Computed values

We ran vdW-DF3-opt2 on Sc1 Se5 (Cmcm) (remark: doubtful: it includes the strain energy of another functional's geometry) and found that its ΔHf is -0.63 eV per atom.
When the (010) surface of Cd4HgSeTe4 (Cm) (6.8 Å film) is calculated with r2SCAN meta-GGA, the computed bandgap energy is 1.69 eV.
We ran HSE06 hybrid DFT on Ca2 O10 Pb1 Ti3 (P-1) and found that its computed bandgap energy is 3.84 eV.
When Fe substituting for Zn in Ag2ZnI4 (Pmn21) (1 in 4) is calculated with GGA-PBEsol, the total magnetic moment per cell is 4 μB and the max. atomic spin moment ms is 3.270 μB.
When Ga substituting for In in Bi2Te3-type In2Te3 (R-3m) (1 in 14) is calculated with HSE06+D3(BJ), the substitution energy E_sub is 0.30 eV.
When a (10-10)-oriented slab of Al1 C1 Cr1 Ta1 (approximately 8 Å thick, indexed in the ordered unit cell, with Si on the outermost Al sites) is calculated with r2SCAN meta-GGA, the electronic DOS in a window of about ±0.2 eV centered on the Fermi energy is 0.535 states/eV per atom, the near-EF spin polarization is 11.60 % and the max. atomic spin moment ms is 2.937 μB.
We ran r2SCAN+D3(BJ)-ATM+SOC on a Li dopant on a Zn site in Ag2 Sn1 Zn2 (P4/mbm) (sublattice concentration 1/12) and found that its electronic DOS in a window of about ±0.4 eV centered on the Fermi energy is 0.274 states/eV per atom.
We ran MACE-MPA-0 (machine-learned potential) on Mn2 Ti1 V6 (C2/m) and found that its G_VRH is 61.26 GPa, its VRH-averaged elastic modulus E is 165.3 GPa, its Poisson's ratio from the Hill-averaged bulk and shear moduli is 0.349, its polycrystalline longitudinal elastic wave velocity vl is 6.347 km/s, its transverse wave speed cT in a polycrystalline solid is 3.053 km/s and its Debye temperature ΘD from the average sound velocity is 434.5 K.